First-principles data

the reaction CHC(O)CC(O)O* → CHC(O)CCO* + O* on Ir(100) by rev-vdW-DF2 => C-O bond length in the transition state (breaking bond) 2.54 angstrom, modulus of the imaginary harmonic frequency of the transition structure on a rigid slab 64 1/cm, transition-state net Bader charge of the adsorbate -1.22 e, zero-point energy correction to the forward activation energy -0.05 eV